Al6Ge5 [R-3c] by HSE06 hybrid DFT -> calculated width of the largest electronic gap close to E_F 0.966 eV, calculated energy of the lowest unoccupied state relative to the highest occupied state 0.966 eV
tetragonal MgC₂ [P4₂/mnm], Hf substitutional on Mg, substituted fraction x = 1/16 by HSE06 hybrid DFT -> calculated width of the largest electronic gap close to E_F 2.682 eV, calculated energy of the lowest unoccupied state relative to the highest occupied state 0.798 eV
rhombohedral HfGe₅N₈ [R3̄m], O substitutional on N (next to 4 Ge), substituted fraction x = 1/16 by HSE06 hybrid DFT -> calculated width of the largest electronic gap close to E_F 1.468 eV, calculated energy of the lowest unoccupied state relative to the highest occupied state 0.000 eV
Cd5ZnSTe5 [Pmm2], neutral S interstitial, 24-atom cell by HSE06 hybrid DFT -> calculated width of the largest electronic gap close to E_F 1.524 eV, calculated energy of the lowest unoccupied state relative to the highest occupied state 1.524 eV
GeSi7 [P-4m2] by HSE06 hybrid DFT -> calculated width of the largest electronic gap close to E_F 1.106 eV, calculated energy of the lowest unoccupied state relative to the highest occupied state 1.106 eV
delafossite CuInO₂ [R3̄m] by PBEsol0 -> calculated width of the largest electronic gap close to E_F 2.370 eV, calculated energy of the lowest unoccupied state relative to the highest occupied state 2.370 eV
triclinic CaGe₂O₅, Ag substitutional on Ge (site 3 of 3), substituted fraction x = 1/8 by RS-DDH -> calculated width of the largest electronic gap close to E_F 3.038 eV, calculated energy of the lowest unoccupied state relative to the highest occupied state 3.038 eV, total magnetic moment per cell 1 μ_B, largest local magnetic moment (spin contribution) 0.682 μ_B
monoclinic Cs₄HClBr₂ [P2/m], I substitutional on Br (site 2 of 2), substituted fraction x = 1/8 by GGA-PBEsol -> calculated width of the largest electronic gap close to E_F 3.226 eV, calculated energy of the lowest unoccupied state relative to the highest occupied state 3.226 eV